{"formula": "C13H14FNO6", "sg": "P-1, triclinic", "xc": "r2SCAN+rVV10", "electron effective mass mn* (density of states) [m_e]": 9.9, "effective density of states at the conduction band edge at 300 K [cm^-3]": 7.9e+20, "E_CB2 − E_CB1 [eV]": 0.14, "effective mass (holes) [m_e]": 7.1, "mh* (DOS) [m_e]": 6.5, "NV (300 K) [cm^-3]": 4.2e+20}
{"formula": "RbMnThS4", "sg": "P-1, triclinic", "xc": "r2SCAN+rVV10", "electron effective mass mn* (density of states) [m_e]": 4.3, "effective density of states at the conduction band edge at 300 K [cm^-3]": 2.2e+20, "energy separation to the next conduction band of the same spin [eV]": 0.02, "effective mass (holes) [m_e]": 6.6, "mh* (DOS) [m_e]": 7.0, "NV (300 K) [cm^-3]": 4.6e+20}
{"formula": "double perovskite barium lutetium tantalate", "xc": "r2SCAN meta-GGA", "electron effective mass mn* (density of states) [m_e]": 2.4, "effective density of states at the conduction band edge at 300 K [cm^-3]": 9.3e+19, "E_CB2 − E_CB1 [eV]": 0.00, "effective mass (holes) [m_e]": 1.7, "mh* (DOS) [m_e]": 5.4, "NV (300 K) [cm^-3]": 3.2e+20}
{"formula": "Na2ScInSi4O12", "sg": "C2, monoclinic", "xc": "r2SCAN meta-GGA", "electron effective mass mn* (density of states) [m_e]": 0.51, "effective density of states at the conduction band edge at 300 K [cm^-3]": 9e+18, "E_CB2 − E_CB1 [eV]": 0.70, "effective mass (holes) [m_e]": 5.3, "mh* (DOS) [m_e]": 7.1, "NV (300 K) [cm^-3]": 4.8e+20}
{"formula": "NaCo2TeO6", "sg": "R3, rhombohedral", "xc": "r2SCAN+U", "electron effective mass mn* (density of states) [m_e]": 12, "effective density of states at the conduction band edge at 300 K [cm^-3]": 1.1e+21, "energy separation to the next conduction band of the same spin [eV]": 0.19, "E_CBM(opposite spin) − E_CBM [eV]": 0.02, "effective mass (holes) [m_e]": 5.5, "mh* (DOS) [m_e]": 11}
{"formula": "Na2Ca(CO3)2", "sg": "R-3, rhombohedral", "xc": "r2SCAN meta-GGA", "electron effective mass mn* (density of states) [m_e]": 1.3, "effective density of states at the conduction band edge at 300 K [cm^-3]": 3.9e+19, "E_CB2 − E_CB1 [eV]": 0.04, "effective mass (holes) [m_e]": 7.4, "mh* (DOS) [m_e]": 12, "NV (300 K) [cm^-3]": 1e+21}
{"formula": "C4S6", "sg": "P2_1/c, monoclinic", "xc": "r2SCAN+rVV10", "electron effective mass mn* (density of states) [m_e]": 4.5, "effective density of states at the conduction band edge at 300 K [cm^-3]": 2.4e+20, "E_CB2 − E_CB1 [eV]": 0.00, "effective mass (holes) [m_e]": 2.4, "mh* (DOS) [m_e]": 3.7, "NV (300 K) [cm^-3]": 1.8e+20}
{"formula": "CuCo11O16", "sg": "P2/m, monoclinic", "xc": "r2SCAN+U", "electron effective mass mn* (density of states) [m_e]": 5.7, "effective density of states at the conduction band edge at 300 K [cm^-3]": 3.4e+20, "energy separation to the next conduction band of the same spin [eV]": 0.04, "effective mass (holes) [m_e]": 5.3, "mh* (DOS) [m_e]": 5.0, "NV (300 K) [cm^-3]": 2.8e+20}
{"formula": "ScV3O9", "sg": "C2/c, monoclinic", "xc": "r2SCAN meta-GGA", "electron effective mass mn* (density of states) [m_e]": 1.9, "effective density of states at the conduction band edge at 300 K [cm^-3]": 6.4e+19, "E_CB2 − E_CB1 [eV]": 0.14, "effective mass (holes) [m_e]": 9.6, "mh* (DOS) [m_e]": 14, "NV (300 K) [cm^-3]": 1.2e+21}
{"formula": "Cs2Li2CdCl6", "sg": "C2/m, monoclinic", "xc": "r2SCAN+rVV10", "electron effective mass mn* (density of states) [m_e]": 0.53, "effective density of states at the conduction band edge at 300 K [cm^-3]": 9.7e+18, "E_CB2 − E_CB1 [eV]": 1.61, "effective mass (holes) [m_e]": 1.9, "mh* (DOS) [m_e]": 5.1, "NV (300 K) [cm^-3]": 2.9e+20}
{"formula": "Ba2HoCu3O6", "sg": "P4/mmm, tetragonal", "xc": "r2SCAN meta-GGA", "electron effective mass mn* (density of states) [m_e]": 2.3, "effective density of states at the conduction band edge at 300 K [cm^-3]": 8.9e+19, "energy separation to the next conduction band of the same spin [eV]": 0.00, "effective mass (holes) [m_e]": 3.1, "mh* (DOS) [m_e]": 9.2, "NV (300 K) [cm^-3]": 7e+20}
{"formula": "calcium orthovanadate", "sg": "R-3m, rhombohedral", "xc": "r2SCAN meta-GGA", "electron effective mass mn* (density of states) [m_e]": 5.2, "effective density of states at the conduction band edge at 300 K [cm^-3]": 2.9e+20, "E_CB2 − E_CB1 [eV]": 0.24, "effective mass (holes) [m_e]": 2.5, "mh* (DOS) [m_e]": 4.0, "NV (300 K) [cm^-3]": 2e+20}
{"formula": "Na4GaIr3S8", "sg": "R-3m", "xc": "r2SCAN meta-GGA", "electron effective mass mn* (density of states) [m_e]": 1.1, "effective density of states at the conduction band edge at 300 K [cm^-3]": 2.7e+19, "E_CB2 − E_CB1 [eV]": 0.13, "effective mass (holes) [m_e]": 1.4, "mh* (DOS) [m_e]": 3.0, "NV (300 K) [cm^-3]": 1.3e+20}
{"formula": "AcPuN2Br", "sg": "P2_1/m, monoclinic", "xc": "r2SCAN meta-GGA", "electron effective mass mn* (density of states) [m_e]": 11, "effective density of states at the conduction band edge at 300 K [cm^-3]": 9.7e+20, "energy separation to the next conduction band of the same spin [eV]": 0.02, "effective mass (holes) [m_e]": 5.5, "mh* (DOS) [m_e]": 7.6, "NV (300 K) [cm^-3]": 5.3e+20}
{"formula": "cesium lithium tungstate", "sg": "Cc, monoclinic", "xc": "r2SCAN meta-GGA", "electron effective mass mn* (density of states) [m_e]": 0.59, "effective density of states at the conduction band edge at 300 K [cm^-3]": 1.1e+19, "E_CB2 − E_CB1 [eV]": 0.41, "effective mass (holes) [m_e]": 6.7, "mh* (DOS) [m_e]": 8.1, "NV (300 K) [cm^-3]": 5.7e+20}
{"formula": "titanium tetrafluoride", "sg": "C2/c, monoclinic", "xc": "r2SCAN+rVV10", "electron effective mass mn* (density of states) [m_e]": 13, "effective density of states at the conduction band edge at 300 K [cm^-3]": 1.2e+21, "E_CB2 − E_CB1 [eV]": 0.00, "effective mass (holes) [m_e]": 7.8, "mh* (DOS) [m_e]": 9.0, "NV (300 K) [cm^-3]": 6.8e+20}